When B4N3P in Cm (-0.75% biaxial strain in the (001) plane) is calculated with PET-OMat-S (machine-learned potential), the E$_{strain}$ is 1.511 meV atom⁻¹ and the average in-plane stress (tensile positive) is -4.504 GPa.